- Si (silicon) (space group No. 227), Te dopant on the Si lattice site at the positive (interstitial) Frank partial, Burgers vector 1/3⟨111⟩, line along ⟨110⟩, fault plane (111), core structure: 5/7 ring, with every atom fourfold, one defect per 15.4 Å of line: HSE06 on r²SCAN geometries (remark: the same calculation in r2SCAN missed its lab check) segregation energy to the dislocation with EF at VBM + 0.19 eV, sign chosen so that positive means attraction 0.55 eV, segregation energy to the dislocation with EF at VBM + 0.8 eV, sign chosen so that positive means attraction 1.24 eV